At the optB88-vdW level, spinel Mg$_{2}$GeO$_{4}$ shows an effective mass of electrons of 0.30 m0.
At the SCAN level, tetragonal ZrGeO$_{4}$ [P-4m2, No. 115] shows an effective mass of electrons of 0.29 m0.
At the r2SCAN level, monoclinic Pb$_{3}$Ge$_{5}$Se$_{2}$Te$_{6}$ [Cm, No. 8] (uniaxial strain ∥ [100]: +0.5%) shows an effective mass of electrons of 0.41 m0.
According to vdW-DF-cx, Rb2CaPbBr6 [Fm-3m] has an effective mass of electrons of 0.43 m0.
According to mBJ, monoclinic IrSbP [P2$_{1}$/c, No. 14] (+0.8% biaxial strain parallel to (001)) (remark: doubtful) has an effective mass of electrons of 1.38 m0.
According to vdW-DF-cx, rhombohedral Na$_{2}$CdMnCl$_{6}$ [R3, No. 146] has an effective mass of electrons of 1.23 m0.
At the rev-vdW-DF2 level, Ga2AlB3N6 [P-62m] shows an effective mass of electrons of 0.64 m0.
According to PBEsol, rhombohedral Pb$_{4}$CdS$_{2}$Se$_{3}$ [R-3m, No. 166] has an effective mass of electrons of 0.12 m0.